{"formula": "AlInSc2N4", "sg": "R-3m, rhombohedral", "case": "+2% uniaxial deformation along [0001]", "xc": "DFT (r2SCAN)", "volume [Å³/atom]": 11.1}
{"formula": "Be2MgSeS2", "sg": "Cc, monoclinic", "case": "+2.4% uniaxial deformation along [001]", "xc": "hybrid DFT (HSE06)", "volume [Å³/atom]": 18.0}
{"formula": "In5Ba", "sg": "P6/mmm, hexagonal", "xc": "OFR2", "volume [Å³/atom]": 28.4}
{"formula": "Sn2AgTe3", "sg": "Immm, orthorhombic", "case": "+1% uniaxial deformation along [010]", "xc": "hybrid DFT (HSE06)", "volume [Å³/atom]": 29.1}
{"formula": "Al3Cu2Tb", "sg": "P6/mmm, hexagonal", "xc": "DFT (PBEsol)", "volume [Å³/atom]": 16.3}
{"formula": "ordered Ga0.25Al0.75N", "sg": "C2/m, monoclinic", "xc": "OFR2", "volume [Å³/atom]": 8.6}
{"formula": "Zn4CdSe3Te2", "sg": "R3m, rhombohedral", "xc": "DFT (PBEsol)", "volume [Å³/atom]": 25.6}
{"formula": "AuRb5O2Te", "sg": "P4/mmm, tetragonal", "xc": "mBEEF", "volume [Å³/atom]": 34.9}
{"formula": "TlLa2RbSe4", "sg": "P-6m2, hexagonal", "xc": "PET-MAD-S 1.6 (machine-learned potential)", "volume [Å³/atom]": 33.3}
{"formula": "SrAcInO4", "sg": "I4mm", "xc": "DFT (r2SCAN)", "volume [Å³/atom]": 15.8}
{"formula": "H2HgF4", "sg": "C2/m, monoclinic", "xc": "optB88-vdW", "volume [Å³/atom]": 11.2}
{"formula": "Hf3MoN4", "sg": "I4/mmm", "xc": "DFT (PBEsol)", "volume [Å³/atom]": 11.0}
{"formula": "Zr3Ca2O8", "sg": "C2/m, monoclinic", "xc": "hybrid DFT (HSE06)", "volume [Å³/atom]": 14.3}
{"formula": "Al3NAs2", "sg": "I-4m2, tetragonal", "case": "pressurized to 12 GPa", "xc": "WC", "volume [Å³/atom]": 15.9}
{"formula": "Li2SiS3", "sg": "Cmc21, orthorhombic", "case": "pressurized to 6 GPa", "xc": "r2SCAN+D3(BJ)", "volume [Å³/atom]": 17.1}
{"formula": "InHgRbF6", "sg": "P312, trigonal", "xc": "r2SCAN+rVV10", "volume [Å³/atom]": 19.1}